Calculated properties

## a shorted capacitor of tetragonal (P4mm) PbZr0.5Ti0.5O3 (001) between LaO-ended LaNiO3(001) electrodes, 17 cation planes thick, ending in (Zr,Ti)O2, ordered alloy, cubic perovskite LaNiO3 strained to fit the film, abrupt single-domain model, planes counted from the interface that the polarization points away from
r2SCAN+rVV10 results
remark: not checked against measurements; the electrode is strained by up to 5.1%
average Bader charge of the cations in cation plane 1: 2.47 e
average Bader charge of the cations in cation plane 2: 1.40 e
average Bader charge of the cations in cation plane 3: 2.47 e
average Bader charge of the cations in cation plane 4: 1.40 e
average Bader charge of the cations in cation plane 5: 2.47 e
average Bader charge of the cations in cation plane 6: 1.41 e

## C absorbed interstitially beneath the Al-terminated (110) surface of γ-phase TiAl, indices of the four-atom cell, 1.5 C atoms/nm², most stable site up to 2.15 Å deep
rev-vdW-DF2 results
C z-coordinate relative to the top atoms of the clean slab (positive towards vacuum): -2.66 Å
closest carbon–aluminum contact distance: 2.05 Å
closest carbon–titanium contact distance: 2.07 Å
q_Bader(C): -2.46 e

## cubic Al4Sb3As [P-43m, #215], interstitial copper atom, atomically ordered alloy
G0W0 from r2SCAN + r2SCAN+rVV10 relaxation energies results
remark: a lower state may be missing; spin-orbit coupling matters here, and is left out; less sure for a partly filled d or f shell; not converged with the cell's size; not checked against measurements
(+/0) thermodynamic transition level above the valence band edge: 1.45 eV

## Mn diffusion along the coincidence interface of Ru(0001) with β-Si3N4(0001), coincidence-site match of 25:3 surface cells, θ = 30°, Si3N4 strain 2.6%, 2.6%
PBEsol results
remark: the same calculation in r2SCAN missed its lab check; an idealized interface
Mn–V pair migration energy along [2-1-10] (Ru sites): 2.26 eV
Mn–V pair migration energy along [01-10] (Ru sites): 2.26 eV
migration energy of the Mn interstitial or interstitialcy along [2-1-10]: 2.26 eV
migration energy of the Mn interstitial or interstitialcy along [01-10]: 2.26 eV

## hexagonal TaSi2 [P6222, #180], chlorine hopping between interstitial positions, fast-diffusion direction, which lies in the (001) plane, HCl/H2 atmosphere at 1 bar per gas, dilute-limit model excluding compound formation
RPBE + harmonic transition-state theory on rescaled r2SCAN geometries and vibrations results
remark: not checked against measurements; one saddle of the network is mostly a move of host atoms, with an assumed prefactor
common logarithm of the permeability coefficient in atoms per metre per second at 100 °C: -96.6
common logarithm of the permeability coefficient in atoms per metre per second at 400 °C: -45.9
common logarithm of the permeability coefficient in atoms per metre per second at 800 °C: -22.3

## amorphous ternary oxide containing indium and gallium in a mole ratio of 3 to 1, In atom (neighbours O at 2.09, 2.11, 2.17 and 2.21 Å; H at 1.86 Å; nearest metal Ga at 3.40 Å; 1.86 Å from the defect) at an O vacancy with one H 2.6 Å away (charge 0; as H on metal; the missing O was bonded to 2 In and 1 Ga; the metals nearest to the vacant site are Ga at 1.9 Å, In at 2.3 Å, In at 2.3 Å, Ga at 3.0 Å and In at 3.4 Å)
r2SCAN results
remark: a learned potential made the glass; this form is never the stable one in HSE06
s-like net spin within the atom's PAW radius: -0.004 electrons
p-electron spin moment of the atom within its PAW sphere: 0.001 electrons
d-orbital spin population in the atom's PAW sphere: 0.005 electrons

## the reaction C2H4* → 2 CH2* on Hf/N-terminated HfN(100)
harmonic transition-state theory on RPBE//rev-vdW-DF2 results
decadic logarithm of the forward rate coefficient in s⁻¹ at 200 °C: -4.9
decadic logarithm of the forward rate coefficient in s⁻¹ at 300 °C: -1.8
decadic logarithm of the forward rate coefficient in s⁻¹ at 400 °C: 0.5
log10 of the site-normalized backward rate constant in s⁻¹ at unit coverages, 300 °C: 5.1
log10 of the reaction probability per incident gas molecule at 300 °C: -13.4

## monoclinic ZrO2 [P21/c, #14], titanium substituting for zirconium complexed with magnesium substituting for zirconium, charge -1, spin 1/2, about C1 symmetry, nucleus: Zr with 7 O at 2.06 to 2.26 Å, 2.26 Å from the atom with the most spin
DD-PBE0 on HSE06 geometries results
remark: this charge is never the stable one; the isotropic part lacks core polarization
anisotropic component (A∥ − A_iso)/2 of the ⁹¹Zr hyperfine tensor: 0.37 MHz

## hexagonal La2O3 [P-3m1], N on O's site next to N on O's site, charge +1, spin 1/2, on the O site with 6 La at a mean 2.73 Å and the O site with 4 La at a mean 2.39 Å, about Cs symmetry, nucleus: N with 1 N at 1.36 Å and 6 La at 2.65 to 2.94 Å, part of the defect and with the most spin
HSE06 results
remark: this charge is never the stable one
atomic p spin population ρp (PAW sphere): 0.289 electrons

## amorphous Ga-Zn oxide (Ga:Zn = 1:5), O atom (bonded to 1 Ga and 2 Zn at 1.82 to 1.94 Å), defect-free, quenched sample 7
r2SCAN with semicore states results
remark: such values missed their lab check; a learned potential made the glass
NQCC C_Q for ¹⁷O: 4.38 MHz

## alpha-quartz SiO2 [P3221], Sn on Si's site next to interstitial Na, charge 0, spin 1/2, about C1 symmetry, nucleus: O with 1 Si at 1.59 Å, 1 Sn at 2.03 Å and 1 Na at 2.34 Å, 2.03 Å from the atom with the most spin
PBEsol on HSE06 geometries results
isotropic hyperfine interaction with the oxygen-17 nucleus: -15.5 MHz
¹⁷O dipolar hyperfine coupling T (A∥ = a_iso + 2T): -3.95 MHz
¹⁷O nuclear quadrupole coupling e²Qq/h: -4.39 MHz
spin density integrated over the atom's Voronoi cell: 0.025 electrons

## CH3OH oxidative addition at Ir(Me-amd)(CO)2 forming IrH(Me-amd)(CH3O)(CO)2 in the gas phase, Me-amd: N,N'-dimethylacetamidinate
r2SCAN-D4//ωB97X-D3(BJ) results
remark: the same calculation in ωB97M-V missed its lab check on transition metals' reaction enthalpies; a species has a lower, rearranged form
ΔHr(T = 298 K): -2.1 kJ/mol

## wurtzite GaN [P63mc], Ge on Ga's site next to Mn on Ga's site, charge +1, spin 2, about C1 symmetry, nucleus: Ga with 4 N at 1.93 to 1.95 Å, 3.21 Å from the atom with the most spin
DD-PBE0 on HSE06 geometries results
⁶⁹Ga quadrupole coupling constant: 2.75 MHz
spin density integrated over the atom's Voronoi cell: 0.013 electrons

## reaction NiCp2(g) + SiH2I2(g) → NiSi(s) + 2 CpH(g) + I2(g)
ωB97M(2) with measured sublimation enthalpies and rev-vdW-DF2's formation energy of the solid results
remark: the same calculation in ωB97M-V missed its lab check
ΔrH(298 K): 0.47 eV

## MgO, vacant magnesium site complexed with aluminum substituting for magnesium, charge 0, spin 1/2, about Cs symmetry, nucleus: Al with 6 O at 1.91 to 2.06 Å, part of the defect, 3.58 Å from the atom with the most spin
PBEsol on HSE06 geometries results
remark: HSE06, which gave the structure, may spread the hole too far; its structure isn't quite that of the measured centre
²⁷Al quadrupolar coupling constant: -2.03 MHz
spin density integrated over the atom's Voronoi cell: 0.000 electrons

## amorphous TiSi2O6, reaction Si-O + NH3 → Si-NH2 + H-O of one molecule with one Si-O bond, at one 1.63 Å bond picked as typical, with the attacked Si bonded to 4 O, and the leaving O to 2 Si at an angle of 126° to the bond
transition-state theory on r2SCAN+rVV10 results
remark: not checked against measurements; a learned potential made the glass; other bonds change too; the search is unsure in glasses with a metal; includes the molecule's move from another atom, where it may react more easily; no tunnelling or back reaction
log10(k/s⁻¹) at 400 °C, with the molecule already next to the bond: -4.3
log10(k/s⁻¹) at 900 °C, with the molecule already next to the bond: 2.8